Computed values

crystal; space group; system; theory; remark; result
W; Im-3m; free-standing 1.79 nm thick (110) film, 8 atomic layers, 300 K, current along [1-1-1], by projection on atomic spheres; r²SCAN; -; "layer-resolved ballistic conductance fraction (layer 1 from the top) 20.4 %; layer-resolved ballistic conductance fraction (layer 2 from the top) 9.8 %; layer-resolved ballistic conductance fraction (layer 3 from the top) 10.1 %; layer-resolved ballistic conductance fraction (layer 4 from the top) 9.7 %"
the product complex of the gas-phase reaction MoF6 + Si(OH)(NH2)3 → Mo(OSi(NH2)3)F5 + HF; -; "singlet; second reactant: a molecular model of a silanol on nitride; surface modeled: silicon nitride"; PBE0-D3(BJ)//ωB97X-D3(BJ); not checked against measurements; relative enthalpy at 298 K (vs. separated reactants) -86.5 kJ/mol
gaseous MoCl2(OEt)⁻; -; quintet, anion of: dichloro(ethoxo)molybdenum; r2SCAN-D4//ωB97X-D3(BJ); -; quintet-to-triplet electronic energy change 0.55 eV
pair of neutral F and Ru atoms in vacuum; -; lowest-lying state found, unrestricted orbitals; scalar-relativistic Hartree-Fock; unlike r2SCAN's; "2M_S at R = 1.5 Å 5; 2M_S at R = 1.6 Å 5"
clean m-HfO₂(001); -; "Cl atom (in Cl3Ti; bonded to Ti, and to Hf of the surface) of reacted TiCl4 (split into Cl3Ti (on Hf and O) and Cl (on Hf)), θ = 0.95 nm⁻²"; r2SCAN ΔSCF on r2SCAN+rVV10 geometries; "not checked against measurements; the surface is metastable, as it has a lower form; other products may be lower"; "ΔBE(Cl 2p3/2) vs. Cl bonded to Ti in TiCl₄(g) -1.47 eV; Cl 2p3/2 initial-state shift vs. Ti-bound Cl in TiCl₄(g) -0.32 eV; final-state contribution to the Cl 2p3/2 core-level shift relative to Cl bonded to Ti in gas-phase TiCl₄ -1.15 eV"
nickel monosilicide; Pnma, No. 62; interstitial P; LAK + defect scattering theory; "not checked against measurements; a host atom left its site as it relaxed"; Δρ0,avg/c in the dilute limit 31.5 μΩ cm per at.%
amorphous InGaZnO_x (In/Ga/Zn molar ratio 4/1/1); -; "In atom (with a share of the trapped electrons; neighbours O at 2.13, 2.20, 2.21 and 2.40 Å; nearest metal Ga at 2.66 Å; 1.93 Å from the defect) at an O vacancy (charge 0; the missing O was bonded to 1 In and 2 Ga; nearest metals Ga at 1.4 Å, In at 1.9 Å, Ga at 2.0 Å, In at 3.5 Å and In at 3.6 Å)"; HSE06 ΔSCF on r2SCAN geometries; "not checked against measurements; a learned potential made the glass"; In 3d binding energy relative to the average for indium in the defect-free film -0.50 eV
(Mg, Si)-codoped w-AlN with Mg on 16.7% and Si on 16.7% of cation sites; -; (0001) monodomain film, in-plane biaxial strain +2%, a single quasi-random Al₃₂Mg₈Si₈N₄₈ configuration; LDA; not checked against measurements; "elastic stiffness constant C11 331 GPa; elastic stiffness constant C12 110 GPa; elastic stiffness constant C13 108 GPa; elastic stiffness constant C33 279 GPa; elastic stiffness constant C44 115 GPa"
isolated Co adatom on Al(111) at an A step (square microfacet); -; -; r2SCAN+rVV10; "this method missed its lab check on metal adatoms; the adatom is metastable, as it's lower once it enters or rearranges the surface"; adatom adsorption energy at the lower step edge, referenced to the isolated atom (negative if bound) -4.498 eV
gaseous Ru(NMe2)3; -; name: tris(dimethylamido)ruthenium; ωB97M-V//ωB97X-D3(BJ); "not checked against measurements; spin-contaminated"; IP_vert 7.12 eV
InGaZnO₄ in the amorphous phase; -; "O atom (bonded to 2 In, 1 Ga and 1 Zn; 2.58 Å from the defect) at an O vacancy (charge 0; the missing O was bonded to 1 In, 2 Ga and 1 Zn; nearest metals In at 1.6 Å, Zn at 2.0 Å, Ga at 2.3 Å, Ga at 2.5 Å and Ga at 2.8 Å)"; r²SCAN; "such values missed their lab check; a learned potential made the glass"; "¹⁷O NMR quadrupolar coupling parameter C_Q 4.70 MHz; EFG asymmetry parameter η 0.76"
cyclo[CH(O)CH₂CH₂CHCHCH₂CH₂CH]* + O* → cyclo[C(O)CH₂CH₂CHCHCH₂CH₂CH]* + OH* on Cu(111); -; -; RPBE//rev-vdW-DF2; -; energy barrier measured from the isolated adsorbed reactants 1.09 eV
porous OSG (SiCOH) with CH3/Si = 2/3 (Si₂₇C₁₈O₄₅H₅₄ cell); -; reaction Si-O + H2O → Si-OH + H-O of one molecule with one Si-O bond, local geometry of one 1.63 Å bond selected for low product-state energy: target Si linked to 3 O and 1 C, outgoing O to 2 Si with a bridging angle of 160°; transition-state theory on r2SCAN+rVV10; "not checked against measurements; the glass is a bond-switching model; rough, as the saddle's unstable mode wasn't resolved; no tunnelling or back reaction"; log10 of the frequency factor in s⁻¹ at 900 °C, zero-point term included 11.2
polar orthorhombic ZrO₂ (space group 29) with cation-site Gd at 6.25% and compensating O vacancies on 1.56% of the O sublattice; -; biaxially strained (-2%) (111) film, single Zr₃₀Gd₂O₆₃ SQS, coherent polarization reversal, O-crossing path through Pbcm (cation planes traversed); r2SCAN+rVV10; "this method missed its lab check; the polar phase is strongly distorted; real films switch at far lower fields"; "intrinsic coercive field from the maximum slope of the switching path, forward 12.9 MV/cm; theoretical intrinsic coercivity from the steepest slope of the polarization-reversal path, backward 12.5 MV/cm"
B2 rhodium aluminide; -; -; rev-vdW-DF2; -; "minimum Al-Al distance 2.990 Å; nearest Al–Rh separation 2.589 Å; minimum Rh-Rh distance 2.990 Å"
Si2H6 adsorbed on Si(100)-(2×1), with one H on each dimer atom; -; coverage 0.85 per nm², intact; r2SCAN+rVV10; not checked against measurements; E_ads (negative for stable adsorption) -0.34 eV